DFT results

[HSE06 hybrid DFT] YAlO3 (yttrium orthoaluminate) (Imma): theoretical band gap Eg = 5.98 eV
[DFT (PBEsol)] Ag2PbTiS2Se2 (C2): calculated density = 6.171 g/cm³, avg. NN distance rNN = 2.427 angstrom, lattice parameter a = 10.06 angstrom, unit-cell edge length b = 6.951 angstrom, lattice constant c = 6.535 angstrom, β (conventional cell) = 125.3 degrees
[HSEsol] MgZn3SeSTe2 (Pm): theoretical band gap Eg = 1.80 eV
[PBEsol+SOC] NaCaP (P4/nmm) (remark: doubtful): mh* (harmonic average over directions) = 3.313 m_0
[HSE06 hybrid DFT] AgPbBi (C2/m): formation energy = 0.06 eV/atom
[r2SCAN meta-GGA] Y2SnN (R-3m) (remark: doubtful): ωp ∥ c = 2.168 eV, ρλ along the c-axis = 58.64 10⁻¹⁶ Ω m²
[r2SCAN meta-GGA] Sc2ZnAl3 (R-3m), -0.75% biaxial strain in the (0001) plane: volume per atom = 17.4 Å³/atom
[r2SCAN meta-GGA] CsAgBr2 (P4/nmm): wavenumber of the lowest-lying optical phonon at the Brillouin zone centre (negative if imaginary) = 24.39 cm^-1, one-third of the trace of the high-frequency dielectric tensor = 3.264, direction-averaged n(0) = 1.806, birefringence (ne − no) = -0.051
[r2SCAN meta-GGA] SrIn2I4 (C2/m): minimum distance from In to its nearest neighbors = 3.283 angstrom, maximum first-shell bond length around indium = 4.183 angstrom
[MS2] MnAu5 (P-62m), at 9 GPa: total magnetic moment per atom = 0.73 μB per atom
[DFT (PBEsol)] Ti2IrCu5 (C222) (remark: without LO-TO splitting): highest-frequency Γ mode without LO–TO splitting = 278 cm^-1
[r2SCAN meta-GGA] Mg2Be3S2Se3 (R3m) (remark: without LO-TO splitting): highest-frequency Γ mode without LO–TO splitting = 608 cm^-1